DFT results

Crystal; Space group; System; Functional; Net spin moment of the cell [μB]; Largest spin moment on one atom [μB]
trigonal K3Ta2NbO9; No. 164; v_Ta^× defect, 30-atom cell; RPBE; 5; 0.870
FePO3; R3m; neutral Fe vacancy, 40-atom cell; LDA; 4; 3.913